First-principles data

[PBEsol + Landauer transport] C11b-WSi₂(110)/B1-TaN(111) (7 atomic planes, Ta-terminated)/C11b-WSi₂(110) stack, stack listed bottom to top, 3:7:3 surface unit cells, maximum strain 3.4%, twist between close-packed rows of successive crystals 19° then 19° (remark: the same calculation in r2SCAN missed its lab check on sharp joins of pure metals; an idealized interface; sensitive to the cell, as the crystal has few channels; a lower structure may exist): RA product = 15.4 fΩ m², mean reflection coefficient for electrons = 68.6 %, ballistic Landauer conductance per unit area = 0.04452 ×10¹⁵ S/m²
[scalar-relativistic r2SCAN] isolated system of one neutral hydrogen atom and one neutral niobium atom, lowest-lying electronic state obtained: E_HOMO at R = 0.6 Å = -3.92 eV, E_HOMO at R = 0.7 Å = -3.87 eV, E_HOMO at R = 0.8 Å = -3.90 eV, E_HOMO at R = 0.9 Å = -3.98 eV, E_HOMO at R = 1 Å = -4.08 eV, E_HOMO at R = 1.1 Å = -4.11 eV
[r2SCAN molecular dynamics] Ge(110) with a monolayer of H in on-top sites (one per top-layer Ge), recoil ejection of GeH from the surface, COM kick to GeH along the outward normal, E_recoil = 8.827 eV, 3 Ge-Ge bonds to slab, group's Ge at depth 1.26 Å from topmost atom, A_cell = 1.36 nm², T = 0 K, one run: restoring force on the GeH group at t = 10.6 fs = 2.58 eV/Å, restoring force on the GeH group at t = 22.31 fs = 3.41 eV/Å, restoring force on the GeH group at t = 35.15 fs = 3.20 eV/Å, restoring force on the GeH group at t = 50.46 fs = 2.77 eV/Å, restoring force on the GeH group at t = 70.26 fs = 1.74 eV/Å, restoring force on the GeH group at t = 92.3 fs = 1.58 eV/Å
[DFT-r2SCAN] amorphous InGaZnO4 of low density (5.24 g/cm³), In atom (bonded to 5 O; 3.81 Å from the defect) at an O vacancy holding one H (charge +1; as H on metal; the missing O was bonded to 2 Ga and 1 Zn; nearest metals Ga at 1.7 Å, Zn at 1.8 Å, Ga at 2.8 Å, Zn at 3.4 Å and Ga at 3.7 Å) (remark: such values missed their lab check, which had only other elements; a learned potential made the glass; the structure isn't a minimum in HSE06; includes a lasting rearrangement of the glass): ¹¹⁵In quadrupole coupling C_Q (eQV_zz/h) = 156 MHz, EFG asymmetry parameter η = 0.34
[DFT-r2SCAN] F at the bcc Mo Σ17 (530)[001] symmetric tilt grain boundary, 0.87 nm² per solute atom (remark: this method missed its lab check): E_seg,min (from a bulk Mo substitutional site, negative if bound) = -2.38 eV
[HSE06 ΔSCF on r2SCAN+rVV10 geometries] non-crystalline SiO₂ carrying 4.1 OH per nm² of surface, Zr atom (in C4H12N2Zr; bonded to 2 N, and to 2 O of the surface) of the adsorbed product of the step O-H* + O-Zr(NMe2)3* → (O)2Zr(NMe2)2* + HNMe2 (earlier: Zr(NMe2)4 binds at O-H and loses NMe2 as HNMe2), surface concentration Γ = 0.69 nm⁻² (remark: its lab check passed, but had no case like this; one small patch, and a learned potential made the glass; the surface is metastable, as it has a lower form; its calibration, in a metal, may not carry over; the product may have lower forms; less sure for a transition metal in a compound): Zr 3d5/2 core-level binding energy (CLBE, from the surface's pre-adsorption vacuum level, aligned to one measured peak) = 186.78 eV
[DFT-HSE06] beta-trisilicon tetranitride, O(N), lowest formation energy configuration for each q (remark: a doubtful state; not checked against measurements): ΔV_rel (q = -1, E_F = E_V) = 1.8 Å³, relaxation volume (charge state -1, electron reservoir at the CBM) = -0.4 Å³, strain derivative of the defect formation energy, dE_f/dε, for biaxial tension in the (001) plane, q = -1, E_F at the VBM = -118 meV/%, dE_f/dε for uniaxial stress ∥ [100] (ε > 0 in tension, q = -1, E_F = E_VBM, min. over orientations) = -72 meV/%, max ∂E_form/∂ε for [100] uniaxial stress, tension positive, maximum taken over orientations, charge state q = -1, ε_F = VBM = 27 meV/%
[HISS] interstitial H near the a-Al₂O₃/a-In₃GaZn₂O₈ interface, host a-Al₂O₃, depth from interface 1: 5.8 Å, bonded neighbors: 1 O at q = +1, 2 Al at q = -1, Fermi level: VBM of a-In₃GaZn₂O₈, reservoir: H₂ molecules (remark: one site in one model; not checked against measurements): formation energy of the defect with charge q = 0 = 2.58 eV
[RPBE] oxygen at the coincidence-lattice interface of rhodium (111) with the nitrogen-terminated (111) face of TiN, one solute per 1.00 nm² of interface, lattice-matched at 16:13 surface cells with a 13.9° twist, mismatch strain of -0.4% and -0.4% taken up by TiN (remark: the same calculation in r2SCAN missed its lab check; an idealized interface, with no sites tried inside the TiN): Rice-Wang change in work of separation per solute atom, solute on the Rh fracture surface (negative if embrittling) = -1.95 eV
[HISS] zinc-blende gallium(III) phosphide (F4̄3m, cubic), Ru(Ga), net magnetization 1 μB (q = 0), 2 μB (q = -1) (remark: the spin is unsure; such values missed their lab check): vertical photoluminescence energy for electron capture at charge 0 = 0.85 eV, vertical excitation energy from the defect level to the CBM, initial charge state -1 = 1.29 eV, vertical emission energy for radiative hole capture at charge state -1 = 1.25 eV, vertical photoionisation energy for hole release from charge state 0 = 1.69 eV
[PW6B95-D3(BJ)//ωB97X-D3(BJ)] entrance-channel complex of the gas-phase TaI₅ + BH₃ → TaHI₄ + BH₂I exchange reaction, 2S+1 = 1 (remark: not checked against measurements): ΔH_298 with respect to the isolated reactants = -35.3 kJ mol⁻¹
[scalar-relativistic r2SCAN] isolated system of one neutral lanthanum atom and one neutral iridium atom, lowest-energy state found, classical scattering from the repulsive branch, La incident on Ir at rest, as a function of laboratory energy (remark: not checked against measurements): stopping cross section due to elastic nuclear collisions at 172 eV = 448 eV Å², stopping cross section due to elastic nuclear collisions at 517 eV = 934 eV Å², stopping cross section due to elastic nuclear collisions at 1723 eV = 1870 eV Å², stopping cross section due to elastic nuclear collisions at 5168 eV = 3190 eV Å²
[harmonic transition-state theory on r2SCAN+rVV10//rev-vdW-DF2] the reaction Ru(dmbd)(CO)2* → Ru(dmbd)(CO)* + CO* on Ru(0001), dmbd: 2,3-dimethylbutadiene (remark: the same calculation in rev-vdW-DF2 missed its lab check on barriers): log10 of the forward rate coefficient in s⁻¹ at 200 °C = 8.6, log10 of the forward rate coefficient in s⁻¹ at 300 °C = 9.6, log10 of the forward rate coefficient in s⁻¹ at 400 °C = 10.3, log10 of the site-normalized backward rate constant in s⁻¹ at unit coverages, 300 °C = 6.5
[CCSD(T)//ωB97X-D3(BJ)] the gas-phase dissociative ionization e⁻ + Al(vinyl) → Al⁺ + C2H3 + 2 e⁻ (remark: not checked against measurements): thermodynamic threshold energy at 0 K = 9.39 eV
[r2SCAN+rVV10] hydroxylated bixbyite Y2O3(111), with 3.1 bridging OH per nm², reaction OH* + MeSO3H → O3SMe* + H2O (surface group's replacement), 1.94 nm² cell (remark: the saddle covers only a later part of the step; the saddle may be that of another motion): d(H–O) at the TS (bond formed) = 0.99 angstrom, d(Y–O) at the TS (bond formed) = 4.46 angstrom, R(O-H) in the transition-state geometry, bond broken = 1.67 angstrom, length of the shortest of 3 scissile Y–O bonds in the TS geometry = 2.46 angstrom, length of the longest of 3 scissile Y–O bonds in the TS geometry = 4.29 angstrom, lower bound on the imaginary mode frequency at the first-order saddle point = 52 1/cm
[HISS] monoclinic hafnium dioxide (P2₁/c, monoclinic), Rh(Hf), M_tot = 1 μ_B at q = -2, M_tot = 0 μ_B at q = -3, metastable state at q = -2 (remark: this method missed its lab check): (2-/3-) triple acceptor level above the valence band = 5.02 eV, (2-/3-) triple acceptor level below the conduction band = 1.55 eV